cubic ZnS, Si interstitial by r2SCAN (remark: this charge state isn't settled) -> Bader charge of the Si atom in charge state 0 0.76 e, Bader charge of the Si atom in charge state -1 0.44 e
Si on Ti's site in a stack of amorphous HfO2 and amorphous SiO2 between TiN(001) electrodes with 1.7 more O per nm², in the electrode's outer plane at interface 1 (with the amorphous HfO2), at a site bonded to 5 N + 1 O, 8.6×10¹³ per cm² by PBEsol (remark: one site in one model) -> charge state of the Si atom by Bader charge partitioning 2.96 e
galena (PbS) (space group Fm-3m), interstitial Si by r2SCAN+rVV10 -> Bader charge of the Si atom in charge state +4 2.66 e, Bader charge of the Si atom in charge state +2 1.93 e
rhombohedral LaAlO3 (space group R-3c), Si on O's site by r2SCAN -> Bader charge of the Si atom in charge state -2 -1.81 e